[PBEsol on HSE06 geometries] alpha-Al₂O₃, Ir incorporated on the Al sublattice (Ir_Al), charge -3, spin 1/2, about C1 symmetry, nucleus: Ir with 3 O at 1.98 to 2.25 Å, part of the defect and with the most spin (remark: transition-metal guests' couplings missed their lab check; this charge is never the stable one; the orbital term is left out, and may be large; the isotropic part lacks core polarization): axial ¹⁹³Ir hyperfine coupling b (A∥ = a + 2b) = -15.7 MHz